Simulation summary

GeSi5 [P-3m1], -2% uniaxial strain along [0001] by HSE06@PBE → computed energy gap 0.9 eV
monoclinic W4Te7S [Pm], -1.5% biaxial strain in the (001) plane by HSE06+D3(BJ) → computed energy gap 0.0 eV
U3Si [I4/mcm], +1.6% biaxial strain in the (100) plane by HSE06 → computed energy gap 0.0 eV; vs lab value: unstrained U3Si (I4/mcm): band gap = 0 eV (metallic, no gap)
tetragonal ScNiGa5 [P4/mmm] by LDA → computed energy gap 0.0 eV
orthorhombic Au2HgSnS2Te2 [Fmm2] by r²SCAN+D3(BJ) → computed energy gap 0.0 eV
Sc2Ag2Cu2CdIn [P-4m2] by HSE06 → computed energy gap 0.0 eV
monoclinic I2Br [C2], +1% uniaxial strain along [100] by evGW0@r²SCAN (remark: doubtful: the step to a band edge, which was taken from another method's bands, may not hold here) → computed energy gap 2.8 eV
MnPd2Ni6 [C2/m] by WC → computed energy gap 0.0 eV